DFT results

compound	space group	system	lab value	functional	remark	result
K2AuFeH6	P4/mmm	-	-	DFT-PBEsol	-	magnetic moment 0.22 μB/atom
YNiBi	F4̄3m	lattice parameters set to YPtBi values	-	DFT-PBEsol	doubtful: the smearing may have much effect on the result; without LO-TO splitting	highest Γ-point phonon frequency 145 cm-1
TlLuS2	R-3m	-	-	MACE-MPA-0 (machine-learned potential)	-	average volume per atom 25.5 A^3/atom
Fe₃CoNi₈	Pmmm	-	-	PET-OMat-S (machine-learned potential)	-	lowest q = 0 optical phonon frequency ν_opt (minus sign if imaginary) 113.6 cm-1
AlBAs₂	P6̄m2	-	-	PBE+D3(BJ)	doubtful	c lattice constant 6.699 angstrom
Bi₃SbSe₆	-	sheet	-	PBE0@PBE	-	calculated lowest direct band-gap energy E_dir 2.148 eV
MnFePdNi	Pmmm	-	-	DFT-PBEsol	without LO-TO splitting	highest Γ-point phonon frequency 290 cm-1
Hf2WMoN4	C2/m	at 1.5 GPa	-	DFT-r2SCAN	-	near-Fermi-level density of states (DOS, window half-width ≈ 0.2 eV) 0.236 states/eV per atom
B2 cobalt aluminide	-	(001) biaxial strain, ε = -0.5%	unstrained CoAl (Pm-3m): band gap = 0 eV (metallic, no gap)	DFT (LDA)	-	calculated bandgap 0.00 eV
wurtzite GaP	P63mc	-1% uniaxial strain along [11-20]	-	GFN1-xTB (tight binding)	-	lowest q = 0 optical phonon frequency ν_opt (minus sign if imaginary) 71.42 cm-1
Zn4SSe2Te	I-4	-	-	Stillinger-Weber (force field)	-	average volume per atom 23.5 A^3/atom
Cd2OTe	P3m1	-	-	DFT-PBE	doubtful	near-Fermi-level density of states (DOS, window half-width ≈ 0.2 eV) 0.251 states/eV per atom
InBSb₂	R3m	-	-	PET-MAD-S 1.6 (machine-learned potential)	-	average volume per atom 25.6 A^3/atom
AgPt₂BiO₄	I4/mmm	-	-	MACE-MPA-0 (machine-learned potential)	-	average volume per atom 13.9 A^3/atom
Pt₃RhAl₄	R3	-	-	TPSS	-	average volume per atom 14.5 A^3/atom
HfZr₃CN₃	R3m	+1% [11̄00] uniaxial strain	-	DFT-PBEsol	-	average volume per atom 12.0 A^3/atom